crystal, symmetry, system, functional, remark, result
rock-salt ScN, -, +0.8% (001) biaxial strain, LDA, -, DOS near EF (about ±0.2 eV) 0.030 states/eV per atom
Cd2AgAu, "Fm-3m, No. 225", -, optB88-vdW, -, DOS near EF (about ±0.2 eV) 0.257 states/eV per atom; average band velocity magnitude at EF 14.46 10⁵ m/s
Cu5Mg3, "C222, No. 21", +2% strain applied along the [001] axis, PBE, -, DOS near EF (about ±0.2 eV) 0.313 states/eV per atom
B19 PtTi, -, -, PBE, -, DOS near EF (about ±0.2 eV) 0.976 states/eV per atom; average band velocity magnitude at EF 3.438 10⁵ m/s
hexagonal MoP, -, -2.4% strain applied along the [0001] axis, RPBE+SOC, -, DOS near EF (about ±0.2 eV) 0.413 states/eV per atom; average band velocity magnitude at EF 5.909 10⁵ m/s
RbGa3C5, Amm2, -, PBEsol, -, DOS near EF (about ±0.2 eV) 0.329 states/eV per atom
CdAsTe3, "C2/m, No. 12", -, rev-vdW-DF2, doubtful, DOS near EF (about ±0.2 eV) 0.190 states/eV per atom
ordered Zr0.5Ti0.5Si, "Cmmm, No. 65", -, LDA, -, DOS near EF (about ±0.2 eV) 0.522 states/eV per atom